First-principles data

compound & symmetry & case & functional & result \\
\hline
PdGaO2 & P63/mmc & Si substituting for Ga, 25% Si & PBEsol+DMFT & maximum long-time d-shell magnetic moment in the paramagnetic phase 0.337 μB; largest instantaneous d-shell moment m$_{inst}$ 0.877 μB \\
MoIrRh3Ni3 & P-4m2 & - & PBEsol+DMFT & maximum long-time d-shell magnetic moment in the paramagnetic phase 0.198 μB; largest instantaneous d-shell moment m$_{inst}$ 1.795 μB; m*/m$_{band}$ 1.336 \\
Fe5GaGe2 & I4/mmm & neutral Fe vacancy (next to 8 Fe), 32-atom cell & PBEsol+DMFT & maximum long-time d-shell magnetic moment in the paramagnetic phase 2.304 μB; largest instantaneous d-shell moment m$_{inst}$ 2.583 μB \\
Mg$_2$Ni$_3$As & No. 194 & - & PBEsol+DMFT & maximum long-time d-shell magnetic moment in the paramagnetic phase 0.075 μB; largest instantaneous d-shell moment m$_{inst}$ 0.953 μB; m*/m$_{band}$ 1.357 \\
HfTiSSe3 & P3m1 & I substituting for Se (site 6 of 6), 1 in 18 & PBEsol+DMFT & maximum long-time d-shell magnetic moment in the paramagnetic phase 0.061 μB; largest instantaneous d-shell moment m$_{inst}$ 1.456 μB \\
V2TiMoS8 & Pmm2 & P substituting for S (next to 2 Mo and 1 V), 12.5% P & PBEsol+DMFT & maximum long-time d-shell magnetic moment in the paramagnetic phase 1.028 μB; largest instantaneous d-shell moment m$_{inst}$ 2.008 μB \\
γ′-Fe$_3$NiN & - & $\mathrm{Cu_{Ni}}$ defect, substituted fraction x = 1/8 & PBEsol+DMFT & maximum long-time d-shell magnetic moment in the paramagnetic phase 1.416 μB; largest instantaneous d-shell moment m$_{inst}$ 2.192 μB \\
TiCoGe2 & P4/nmm & (100) surface, 3.7 Å film & PBEsol+DMFT & maximum long-time d-shell magnetic moment in the paramagnetic phase 0.123 μB; largest instantaneous d-shell moment m$_{inst}$ 1.619 μB; m*/m$_{band}$ 1.224 \\
ZrNbV2Ge2 & P4mm & Cr substituting for Nb, 1 in 4 & PBEsol+DMFT & maximum long-time d-shell magnetic moment in the paramagnetic phase 3.018 μB; largest instantaneous d-shell moment m$_{inst}$ 3.439 μB \\
PdFeOTe & No. 129 & (101) slab, 7.0 Å thin film & PBEsol+DMFT & maximum long-time d-shell magnetic moment in the paramagnetic phase 3.588 μB; largest instantaneous d-shell moment m$_{inst}$ 3.646 μB \\
TaFe & No. 221 & neutral $\mathrm{Fe_{Ta}}$ defect, 32-site supercell & PBEsol+DMFT & maximum long-time d-shell magnetic moment in the paramagnetic phase 2.467 μB; largest instantaneous d-shell moment m$_{inst}$ 2.718 μB \\
TiVGe & No. 129 & (001) slab, 21.0 Å thin film & PBEsol+DMFT & maximum long-time d-shell magnetic moment in the paramagnetic phase 0.609 μB; largest instantaneous d-shell moment m$_{inst}$ 1.857 μB; m*/m$_{band}$ 1.413 \\